Simulation summary

Bi2LaLi3 (space group P-3m1) ((0001) biaxial strain, ε = +1%) was studied in PBEsol (remark: without LO-TO splitting), where its highest phonon wavenumber at q = 0 (without LO–TO splitting) equals 347 cm⁻¹.

dhcp Pd was studied in PBE (remark: without LO-TO splitting), where its highest phonon wavenumber at q = 0 (without LO–TO splitting) equals 212 cm⁻¹.

Within PBEsol, Mg3O4Zn (space group Pm-3m) (remark: without LO-TO splitting) is found to have a highest phonon wavenumber at q = 0 (without LO–TO splitting) of 517 cm⁻¹.

Within PBE, BiGa2LaO6 (space group P-3m1) (remark: without LO-TO splitting) is found to have a highest phonon wavenumber at q = 0 (without LO–TO splitting) of 691 cm⁻¹.

Within PET-OMat-S+D3(BJ) (machine-learned potential), C2GaNb (space group P63mc) (remark: without LO-TO splitting) is found to have a highest phonon wavenumber at q = 0 (without LO–TO splitting) of 787 cm⁻¹.

Within MACE-MPA-0 (machine-learned potential), ReTaW (space group Amm2) (remark: without LO-TO splitting) is found to have a highest phonon wavenumber at q = 0 (without LO–TO splitting) of 188 cm⁻¹.

Within PBE, Zr3TiN4 (space group P4/mmm) (+1.5% biaxial strain in the (001) plane) (remark: without LO-TO splitting) is found to have a highest phonon wavenumber at q = 0 (without LO–TO splitting) of 611 cm⁻¹.

Within PBEsol, GeN4Sn2 (space group P21/m) (under +5.4% shear between [100] and [010]) (remark: without LO-TO splitting) is found to have a highest phonon wavenumber at q = 0 (without LO–TO splitting) of 831 cm⁻¹.

Within PET-MAD-S 1.6 (machine-learned potential), Ge5N8Sn (space group Pm) (remark: without LO-TO splitting) is found to have a highest phonon wavenumber at q = 0 (without LO–TO splitting) of 935 cm⁻¹.

Within PBEsol, hcp Cu (space group P63/mmc) (remark: without LO-TO splitting) is found to have a highest phonon wavenumber at q = 0 (without LO–TO splitting) of 260 cm⁻¹.

Within WC, hexagonal Na3Sb ((0001) biaxial strain, ε = +0.75%) (remark: without LO-TO splitting) is found to have a highest phonon wavenumber at q = 0 (without LO–TO splitting) of 199 cm⁻¹.

AgNa3O2 (space group R-3m) was studied in MACE-MPA-0+D3(BJ) (machine-learned potential) (remark: without LO-TO splitting), where its highest phonon wavenumber at q = 0 (without LO–TO splitting) equals 485 cm⁻¹.

NaCl-type SrTe was studied in PBEsol (remark: without LO-TO splitting), where its highest phonon wavenumber at q = 0 (without LO–TO splitting) equals 120 cm⁻¹.

rock salt NV (space group Fm-3m) (using the VC cell parameters) was studied in PBEsol (remark: without LO-TO splitting), where its highest phonon wavenumber at q = 0 (without LO–TO splitting) equals 349 cm⁻¹.

CoNiSi4 (space group P4/mmm) (+2% uniaxial strain along [001], other dimensions held) was studied in GFN1-xTB (tight binding) (remark: without LO-TO splitting), where its highest phonon wavenumber at q = 0 (without LO–TO splitting) equals 341 cm⁻¹.

Within EAM (force field), L10 FeNi (space group P4/mmm) (under uniaxial strain of -2% in the [110] direction) (remark: without LO-TO splitting) is found to have a highest phonon wavenumber at q = 0 (without LO–TO splitting) of 501 cm⁻¹.